## CaNiIn$_4$ (space group Cmcm)
r2SCAN with spin–orbit coupling results
remark: not checked against measurements
combined area of the spin-up and spin-down Fermi surfaces: 18.7 Å⁻²
average Fermi velocity: 8.45 ×10⁵ m/s
electronic density of states at the Fermi energy, N(E$_F$): 0.334 states/(eV atom)

## LuAlSi (space group Cmcm)
hybrid DFT (HSE06) results
remark: not checked against measurements
combined area of the spin-up and spin-down Fermi surfaces: 16.4 Å⁻²
average Fermi velocity: 8.73 ×10⁵ m/s
electronic density of states at the Fermi energy, N(E$_F$): 0.230 states/(eV atom)